First-principles data

Task: estimate the r2SCAN on r2SCAN+rVV10 geometries result for a free-standing (101) film of 6 cation layers cut from polar orthorhombic (Pca21) HfO2 (polar axis c, with 1 × (OH⁻ added on the positive face and H⁺ added on the negative face) per 36 Å² cell) (remark: not checked against measurements).
Answer: surface energy (mean of both faces, relative to the crystal and free H2O at 0 K) 1.3 J/m2, energy relative to the bulk monoclinic (P21/c) phase and free H2O at 0 K 568.0 meV per cation, energy of the crystal that it was cut from relative to the bulk monoclinic (P21/c) phase 61.7 meV per cation and energy change from the bare film (per pair of charges put on the faces, taking up H2O, negative if favorable) -3.390 eV

Task: estimate the PBEsol on r2SCAN+rVV10 geometries result for a vacuum-separated Hf₀.₅Zr₀.₅O₂ (110) slab containing 8 cation layers and constructed from the monoclinic structure (space group P21/c) (38 Å² in-plane cell with alternate Hf and Zr layers, 3 O removed and 3 NH substituted at each of the two surfaces) (remark: not checked against measurements).
Answer: surface energy (mean of both faces, relative to the crystal and free NH3 and H2O at 0 K) 2.7 J/m2, energy relative to the bulk monoclinic (P21/c) phase and free NH3 and H2O at 0 K 812.3 meV per cation, energy of the crystal that it was cut from relative to the bulk monoclinic (P21/c) phase 0.1 meV per cation and energy change from the bare film (per O replaced by NH, taking up NH3 and giving off H2O, negative if favorable) 1.013 eV

Q: What does r2SCAN on r2SCAN+rVV10 geometries give for a freestanding (011)-oriented ZrO₂ thin film 6 cation layers thick, cut from the ferroelectric orthorhombic Pca2_1 phase (polar along c, F⁻ addition (positive face) paired with O-to-F exchange (negative face), 1 of each per cell, in-plane area 38 Å²) (remark: not checked against measurements)?
A: The surface energy (mean of both faces, relative to the crystal and free HF and H2O at 0 K) is 0.9 J/m2, the energy relative to the bulk monoclinic (P21/c) phase and free HF and H2O at 0 K is 403.7 meV per cation, the energy of the crystal that it was cut from relative to the bulk monoclinic (P21/c) phase is 50.0 meV per cation and the vacuum level at the polarization's positive face minus that at its negative face is 1.87 eV.

Task: estimate the LDA on r2SCAN+rVV10 geometries result for free-standing Al₂O₃(100) (θ parent phase, C2/m, thickness of 8 cation layers) (indexing cell: 11.8 × 2.9 × 5.6 Å, adsorbates: none) (remark: not checked against measurements).
Answer: surface energy (mean of both faces) 0.9 J/m2, energy relative to the bulk α (corundum, R-3c) phase 243.6 meV per cation, energy of the crystal that it was cut from relative to the bulk α (corundum, R-3c) phase 127.8 meV per cation and magnitude of the difference between its faces' vacuum levels 0.00 eV